We ran DFT-r2SCAN on Ca2Ir2O7 in Fd-3m and found that its width of clear window above plasmon is 0.09 eV, its plasmonic quality −ε1/ε2 at 633 nm is 0.53, its sunlight absorbed by an opaque piece is 51 % and its daylight through a 10 nm film is 87 %.